First-principles data

DFT (r2SCAN) predicts that substitutional molybdenum on the vanadium site in trirutile Ta₂VO₆ (1-in-4 replacement) (remark: not the ground state) has a net spin moment of the cell of 11 μB and a largest spin moment on one atom of 2.220 μB. r2SCAN+D3(BJ)-ATM gives Si substituting for Bi in LaBiAl2O6 [Imm2] (1 in 4) a net spin moment of the cell of 1 μB. DFT (r2SCAN) predicts that substitutional nitrogen on the oxygen site in MgHOF [Pnma] (1-in-8 replacement) has a net spin moment of the cell of 1 μB and a largest spin moment on one atom of 0.593 μB. DFT (r2SCAN) gives Si substituting for N in Li7AuN2 [Cmmm] (1 in 12) a net spin moment of the cell of 0.924 μB and a largest spin moment on one atom of 0.100 μB. r2SCAN+rVV10 predicts that substitutional manganese on the gallium site (next to 3 N and 1 P) in Ga₃N₂P [R3] (1-in-24 replacement) has a net spin moment of the cell of 4 μB and a largest spin moment on one atom of 3.715 μB. DFT-PBEsol predicts that substitutional nickel on the platinum site (next to 2 Cu and 10 Pt) in Pt₈Cu [I4/mmm] (with 12.5% nickel) (remark: doubtful) has a net spin moment of the cell of 0.824 μB. r2SCAN+rVV10 predicts that Ca substituting for Zr (8-fold site) in Zr3GeO8 [I-42m] (1 in 6) has a net spin moment of the cell of 2 μB and a largest spin moment on one atom of 0.237 μB. mBEEF gives a neutral vacancy on the cobalt sublattice in a sheet of cobalt(III) chloride (32 atoms per supercell) a net spin moment of the cell of 7 μB and a largest spin moment on one atom of 2.836 μB. DFT (r2SCAN) predicts that a neutral vacancy on the sodium sublattice in sodium manganese trichloride [R-3] (30 atoms per supercell) has a net spin moment of the cell of 29 μB and a largest spin moment on one atom of 4.572 μB. vdW-DF-cx predicts that substitutional palladium on the cobalt site in Rb₂RhCo₂S₄ [Fmmm] (1-in-8 replacement) has a net spin moment of the cell of 11 μB and a largest spin moment on one atom of 1.076 μB. r2SCAN+D3(BJ) gives substitutional nitrogen on the sulfur site (site 1 of 5) in Sn₃PtS₅Se₃ [Pm] (1-in-10 replacement) a net spin moment of the cell of 1 μB and a largest spin moment on one atom of 0.757 μB. hybrid DFT (HSE06) gives a neutral vacancy on the plutonium sublattice in plutonium ditelluride [P4/nmm] (24 atoms per supercell) a net spin moment of the cell of 34.32 μB and a largest spin moment on one atom of 5.019 μB.